Simulation summary

Within DFT (r2SCAN), the neutral Ti_{Ta} defect in TiTaCo2 in P4/mmm (calculated in a cell of 32 atoms) is found to have an electronic DOS in a window of about ±0.4 eV centered on the Fermi energy of 0.768 states/eV per atom.
In5Sn6(110) in C2/m (film thickness 16.2 Å) was studied in HISS, where its electronic DOS in a window of about ±0.2 eV centered on the Fermi energy equals 0.392 states/eV per atom.